First-principles data

## monoclinic VAlO$_3$ (#11), at 300 K
r2SCAN+U results
lattice thermal conductivity (k$_L$): 26 W/mK
monoisotopic lattice thermal conductivity: 26 W/mK
lattice thermal conductivity at a grain size of 100 nm: 14 W/mK
lattice heat diffusivity: 9.8 mm²/s
isochoric volumetric heat capacity: 2.61 MJ/(m³ K)
anharmonic linewidth/frequency (heat-capacity-weighted, %): 1.1